Simulation summary

According to HSE06 ΔSCF on r2SCAN+rVV10 geometries, a surface O atom (bonded to 2 H and Al; donating an H bond to O; 0.1 Å below the adsorbate-free surface's top heavy atom) beside reacted HBr (split into Br (on Al) and H (on O)) on α-Al2O3 with a hydroxylated (0001) facet carrying terminal OH at 5.1 nm⁻² and bridged OH at 5.1 nm⁻² (areal coverage of 0.73 per square nanometer) (remark: its lab check passed, but had no case like this; other products may be lower) has a core-level O 1s binding energy (from the vacuum level of the adsorbate-free surface, calibrated to one measured line) of 539.70 eV and a core-level O 1s binding-energy shift (relative to the substrate's own line) of 3.22 eV. At the HSE06 ΔSCF on r2SCAN+rVV10 geometries level, a surface O atom (bonded to H and 2 Hf, and to Hf of the adsorbate; donating an H bond to O; 0.5 Å below the adsorbate-free surface's top heavy atom) beside intact adsorbed HfCl4 on (001)-oriented monoclinic HfO2 after surface hydroxylation (7.6 × 10¹⁴ OH/cm² in bridging sites) (areal coverage of 0.95 per square nanometer) (remark: its lab check passed, but had no case like this; partly dissociated, with a bond stretched by over 18%) shows a core-level O 1s binding energy (from the vacuum level of the adsorbate-free surface, calibrated to one measured line) of 536.70 eV and a core-level O 1s binding-energy shift (relative to the substrate's own line) of 1.39 eV. At the PBEsol ΔSCF on r2SCAN+rVV10 geometries level, a surface O atom (bonded to 2 Ti, and to Si of the adsorbate; level with the adsorbate-free surface's top heavy atom; one of 2 alike) beside the adsorbed product of the step SiH3* → SiH2* + H* (earlier: SiH3(NiPr2) dissociates at its bond to NiPr2) on bare anatase TiO2(101) (coverage 0.86 per nm²) (remark: its lab check passed, but had no case like this; the product may have lower forms) shows a core-level O 1s binding energy (from the vacuum level of the adsorbate-free surface, calibrated to one measured line) of 536.51 eV and a core-level O 1s binding-energy shift (relative to the substrate's own line) of 0.84 eV. According to PBEsol ΔSCF on r2SCAN+rVV10 geometries, an O atom (in C2H7O3Si; bonded to 2 O) of the adsorbed product of the step O-SiHMe2* + O3 → O-SiMe2(OOOH)* (earlier: SiH2Me2 binds at O-H and loses H as H2) on α-cristobalite SiO2(101) with 4.9 Q³ silanols/nm² (areal coverage of 0.61 per square nanometer) (remark: its lab check passed, but had no case like this; the product may have lower forms; less sure, as electrons probably drifted into a level that the hole pulls down) has a core-level O 1s binding energy (from the vacuum level of the adsorbate-free surface, calibrated to one measured line) of 540.70 eV and a core-level O 1s binding-energy shift (relative to the substrate's own line) of 2.75 eV. At the r2SCAN ΔSCF on r2SCAN+rVV10 geometries level, a surface O atom (bonded to 3 Zr, and to Hf of the adsorbate; 0.7 Å below the adsorbate-free surface's top heavy atom) beside intact adsorbed HfCp2Cl2 on (-111)-oriented monoclinic ZrO2 after surface hydroxylation (4.5 × 10¹⁴ OH/cm² in bridging sites) (areal coverage of 0.75 per square nanometer) (remark: its lab check passed, but had no case like this; partly dissociated, with a bond stretched by over 18%; at best metastable, as a reacted form is lower; a bond of the surface opens) shows a core-level O 1s binding energy (from the vacuum level of the adsorbate-free surface, calibrated to one measured line) of 534.57 eV, a core-level O 1s binding-energy shift (relative to the substrate's own line) of -0.09 eV, an initial-state part of the O 1s shift (relative to the substrate's own line) of 0.05 eV and a final-state (screening) part of the O 1s shift (relative to the substrate's own line) of -0.14 eV.